DFT results

formula, case, theory, remark, result
wurtzite AlN co-doped with Mg (25% of cation sites) and V (12.5% of cation sites), "stress-free, one quasi-random Al30Mg12V6N48 cell, single domain", r²SCAN+rVV10, "this method missed its lab check; the gap is narrow, which makes responses unsure", "piezoelectric constant d33 10.3 pm/V; piezoelectric constant d31 -3.8 pm/V; piezoelectric constant d15 -2.2 pm/V; piezoelectric constant d33,f of a clamped film (along c) 6.88 pm/V"
"HfO2 (polar orthorhombic, No. 29) doped with Gd and Ta on 3.12% and 3.12% of the cation sites respectively", "stress-free, one quasi-random Hf30GdTaO64 cell, single domain, axis 1 the long one and 3 along the polarization as counted from fluorite", HSE, not checked against measurements, "piezoelectric constant d33 -1.7 pm/V; piezoelectric constant d31 -4.5 pm/V; piezoelectric constant d32 -1.4 pm/V; piezoelectric constant d15 -3.6 pm/V; piezoelectric constant d24 5.8 pm/V; piezoelectric constant d33,f of a clamped film (along c) -3.32 pm/V"
polar orthorhombic (Pca21) ZrO2 with Al on 3.12% of the cation sites and F on 1.56% of the anion sites, "stress-free, one quasi-random Zr31AlO63F cell, single domain, axis 1 the long one and 3 along the polarization as counted from fluorite", r²SCAN+rVV10, not checked against measurements, "piezoelectric constant d33 -2.4 pm/V; piezoelectric constant d31 -3.5 pm/V; piezoelectric constant d32 -3.1 pm/V; piezoelectric constant d15 -3.8 pm/V; piezoelectric constant d24 8.4 pm/V; piezoelectric constant d33,f of a clamped film (along c) -4.40 pm/V"
wurtzite AlN with B on 4.17% of the cation sites and Y on 4.17% of the cation sites, "stress-free, one quasi-random Al44B2Y2N48 cell, single domain", HSE, the same calculation in r2SCAN+rVV10 missed its lab check, "piezoelectric constant d33 5.9 pm/V; piezoelectric constant d31 -2.5 pm/V; piezoelectric constant d15 -2.9 pm/V; piezoelectric constant d33,f of a clamped film (along c) 4.32 pm/V"
"nickel-doped HfO2 in the polar Pca2_1 phase, Ni on 9.38% of cation sites with compensating V_O on 4.69% of O sites", "stress-free, one quasi-random Hf29Ni3O61 cell, single domain, axis 1 the long one and 3 along the polarization as counted from fluorite", r²SCAN, not checked against measurements, "piezoelectric constant d33 -1.5 pm/V; piezoelectric constant d31 -1.1 pm/V; piezoelectric constant d32 -1.3 pm/V; piezoelectric constant d15 0.0 pm/V; piezoelectric constant d24 13.3 pm/V; piezoelectric constant d33,f of a clamped film (along c) -2.29 pm/V"
"Si-doped, O-deficient polar orthorhombic Pca2_1 Hf0.5Zr0.5O2 with Si on 3.12% of cation sites and uncompensated vacancies on 1.56% of O sites", "stress-free, one quasi-random Zr16Hf15SiO63 cell, single domain, axis 1 the long one and 3 along the polarization as counted from fluorite", r²SCAN+rVV10, not checked against measurements, "piezoelectric constant d33 -1.7 pm/V; piezoelectric constant d31 -2.7 pm/V; piezoelectric constant d32 -2.8 pm/V; piezoelectric constant d15 -2.4 pm/V; piezoelectric constant d24 7.9 pm/V; piezoelectric constant d33,f of a clamped film (along c) -3.37 pm/V"
"lead-doped Hf0.5Zr0.5O2 in the polar Pca2_1 phase, Pb on 6.25% of cation sites with compensating V_O on 3.12% of O sites", "stress-free, one quasi-random Hf15Zr15Pb2O62 cell, single domain, axis 1 the long one and 3 along the polarization as counted from fluorite", r²SCAN, not checked against measurements, "piezoelectric constant d33 -1.3 pm/V; piezoelectric constant d31 -4.0 pm/V; piezoelectric constant d32 -3.3 pm/V; piezoelectric constant d15 -3.7 pm/V; piezoelectric constant d24 7.2 pm/V; piezoelectric constant d33,f of a clamped film (along c) -3.47 pm/V"
wurtzite AlN co-doped with B (12.5% of cation sites) and Y (12.5% of cation sites), "stress-free, one quasi-random Al36B6Y6N48 cell, single domain", r²SCAN+rVV10, this method missed its lab check, "piezoelectric constant d33 9.6 pm/V; piezoelectric constant d31 -4.2 pm/V; piezoelectric constant d15 -5.0 pm/V; piezoelectric constant d33,f of a clamped film (along c) 5.90 pm/V"